r2SCAN+U predicts that Cr$_{3}$NiP$_{6}$Te$_{2}$O$_{24}$ (P1, no. 1) has a magnitude of the Ni spin magnetic moment with spin-orbit coupling of 1.68 μB and a total spin moment M$_{spin}$ with spin–orbit coupling (SOC) of 1.99 μB per formula unit. DFT-r2SCAN gives UTl$_{2}$Li$_{2}$S$_{4}$ (C2/m, no. 12) a magnitude of the U spin magnetic moment with spin-orbit coupling of 1.74 μB and a total spin moment M$_{spin}$ with spin–orbit coupling (SOC) of 1.86 μB per formula unit.